Q: What does MACE-MPA-0 (machine-learned potential) give for B2 RuHf (-1% equibiaxial strain in (110)) (remark: without LO-TO splitting)?
A: The highest-frequency Γ mode without LO–TO splitting is 156 cm^-1.

Q: What does SevenNet-0 (machine-learned potential) give for a 2D form of ScSbSeTe2 (both in-plane lattice constants changed by +4%) (remark: without LO-TO splitting)?
A: The highest-frequency Γ mode without LO–TO splitting is 191 cm^-1.